First-principles data

Task: estimate the DFT-PBE result for C3 Ge5 (Cm).
Answer: electronic density of states near the Fermi level (within about 0.4 eV) 0.136 states/eV per atom

Task: estimate the DFT-PBE result for a Sb dopant on a Te site (next to 5 Mn and 1 Ni) in Mn3NiTe4 (manganese nickel telluride) (P2/m) (doped with 25% antimony).
Answer: electronic density of states near the Fermi level (within about 0.4 eV) 0.692 states/eV per atom, spin polarization around the Fermi energy -12.59 %, total spin moment m_s of the cell 10.25 μ_B and highest spin moment of any atom 3.689 μ_B

Q: What does SCAN give for Zn substituting for Au in AuSb2 (Pa-3) (25% Zn)?
A: The electronic density of states near the Fermi level (within about 0.4 eV) is 0.370 states/eV per atom.

Q: What does DFT-PBE give for AuAg intermetallic (R-3m)?
A: The electronic density of states near the Fermi level (within about 0.4 eV) is 0.282 states/eV per atom.

Q: What does DFT-PBEsol give for a neutral Si vacancy (site 1 of 2) in ordered Pt2Ge0.25Si0.75 (P2/m) (24-site supercell)?
A: The electronic density of states near the Fermi level (within about 0.4 eV) is 0.322 states/eV per atom.

Q: What does DFT-PBEsol give for a neutral As vacancy in As1 H1 Mg2 (P4/mmm) (32-site supercell)?
A: The electronic density of states near the Fermi level (within about 0.4 eV) is 0.124 states/eV per atom.

Task: estimate the DFT-PBEsol result for TaFe (Pm-3m).
Answer: electronic density of states near the Fermi level (within about 0.4 eV) 0.822 states/eV per atom, spin polarization around the Fermi energy 56.93 %, highest spin moment of any atom 1.081 μ_B and enthalpy of mixing ΔH_mix with respect to pure Im-3m tantalum and Im-3m iron -183.8 meV atom⁻¹

Q: What does DFT-PBEsol give for a Mg dopant on a Si site (next to 1 Ge and 3 Si) in C1 Ge1 Si2 (R3m) (substituted fraction x = 1/14)?
A: The electronic density of states near the Fermi level (within about 0.4 eV) is 0.173 states/eV per atom.

Q: What does DFT-PBE give for rutile molybdenum dioxide?
A: The electronic density of states near the Fermi level (within about 0.4 eV) is 0.421 states/eV per atom, the spin polarization around the Fermi energy is 54.79 % and the highest spin moment of any atom is 1.810 μ_B.

Q: What does DFT-PBEsol give for a neutral N vacancy (site 2 of 3) in C1 Hf3 N3 Zr1 (Pmm2) (32-site supercell)?
A: The electronic density of states near the Fermi level (within about 0.4 eV) is 0.296 states/eV per atom.

Q: What does DFT-PBE give for a Cu dopant on a Ni site in Pt2PdNiSi4 (platinum palladium nickel silicide) (Pm) (substituted fraction x = 1/4)?
A: The electronic density of states near the Fermi level (within about 0.4 eV) is 0.295 states/eV per atom.

Q: What does TPSS give for Pb substituting for Hf in TiHfCN (R3m) (1 in 7)?
A: The electronic density of states near the Fermi level (within about 0.4 eV) is 0.317 states/eV per atom.

Q: What does DFT-PBE give for Ge2 Pb1 Si1 (P3m1) (remark: doubtful)?
A: The electronic density of states near the Fermi level (within about 0.4 eV) is 0.117 states/eV per atom.

Task: estimate the vdW-DF-cx result for a P dopant on a Si site (site 1 of 7) in ordered Sn0.125Si0.875 (P3m1) (substituted fraction x = 1/28).
Answer: electronic density of states near the Fermi level (within about 0.4 eV) 0.160 states/eV per atom

Task: estimate the DFT-r2SCAN result for a neutral Mo antisite on the Fe site in MoFe3 intermetallic (P63/mmc) (24-site supercell) (remark: doubtful).
Answer: electronic density of states near the Fermi level (within about 0.4 eV) 1.104 states/eV per atom, spin polarization around the Fermi energy -41.02 %, total spin moment m_s of the cell 22.54 μ_B and highest spin moment of any atom 2.022 μ_B

Task: estimate the DFT-r2SCAN result for a neutral Ni antisite on the Si site (site 3 of 4) in PtNi3Si4 (platinum nickel silicide) (Pmc21) (32-site supercell).
Answer: electronic density of states near the Fermi level (within about 0.4 eV) 0.334 states/eV per atom

Q: What does DFT-PBEsol give for α-Ta2C (P-3m1)?
A: The electronic density of states near the Fermi level (within about 0.4 eV) is 0.275 states/eV per atom.

Q: What does DFT-PBE give for WGe2 (I4/mmm)?
A: The electronic density of states near the Fermi level (within about 0.4 eV) is 0.279 states/eV per atom.

Task: estimate the DFT-PBEsol result for a free-standing 2D crystal of Ta3MoS8 (tantalum molybdenum sulfide).
Answer: electronic density of states near the Fermi level (within about 0.4 eV) 0.517 states/eV per atom and maximum zone-centre vibrational frequency of the computational cell 393.4 cm-1

Task: estimate the optB88-vdW result for S1 Se1 Zr1 (P-6m2).
Answer: electronic density of states near the Fermi level (within about 0.4 eV) 0.294 states/eV per atom

Q: What does DFT-PBE give for Ge2 Si6 Ta2 V1 W1 (I4mm)?
A: The electronic density of states near the Fermi level (within about 0.4 eV) is 0.290 states/eV per atom.

Task: estimate the DFT-PBE result for Ge1 Pd6 Si2 (P3).
Answer: electronic density of states near the Fermi level (within about 0.4 eV) 0.227 states/eV per atom

Task: estimate the r2SCAN+rVV10 result for LiMg2Pt intermetallic (Fm-3m).
Answer: electronic density of states near the Fermi level (within about 0.4 eV) 0.327 states/eV per atom

Task: estimate the DFT (LDA) result for a Cu dopant on a Co site in CoPtSi2 (cobalt platinum silicide) (Pmc21) (substituted fraction x = 1/8).
Answer: electronic density of states near the Fermi level (within about 0.4 eV) 0.275 states/eV per atom

Task: estimate the DFT-PBEsol result for a neutral Cd vacancy in CdAl4 (R-3m) (35-atom cell).
Answer: electronic density of states near the Fermi level (within about 0.4 eV) 0.379 states/eV per atom

Q: What does DFT-PBE give for ScV2N2Br (P-6m2)?
A: The electronic density of states near the Fermi level (within about 0.4 eV) is 0.782 states/eV per atom.

Q: What does rev-vdW-DF2 give for a neutral Ge antisite on the C site (site 3 of 4) in ordered Si2.5Ge0.5C2 (Cm) (30-site supercell) (remark: doubtful)?
A: The electronic density of states near the Fermi level (within about 0.4 eV) is 0.096 states/eV per atom.

Q: What does DFT-r2SCAN give for Ti2Ru2IrRhAl2 (I4mm)?
A: The electronic density of states near the Fermi level (within about 0.4 eV) is 0.247 states/eV per atom.

Task: estimate the DFT-PBE result for a neutral Mo antisite on the Cu site in WMoCuAl5 intermetallic (P4/mmm) (32-site supercell).
Answer: electronic density of states near the Fermi level (within about 0.4 eV) 0.356 states/eV per atom

Task: estimate the DFT-PBE result for a neutral C vacancy (next to 3 Nb and 1 Si) in C2 Nb1 Si1 (P63mc) (32-site supercell).
Answer: electronic density of states near the Fermi level (within about 0.4 eV) 0.393 states/eV per atom

Task: estimate the BLYP result for C40 niobium disilicide.
Answer: electronic density of states near the Fermi level (within about 0.4 eV) 0.322 states/eV per atom

Q: What does DFT-PBEsol give for a Ti dopant on a Hf site in C1 Hf2 N1 (P-3m1) (substituted fraction x = 1/18)?
A: The electronic density of states near the Fermi level (within about 0.4 eV) is 0.302 states/eV per atom.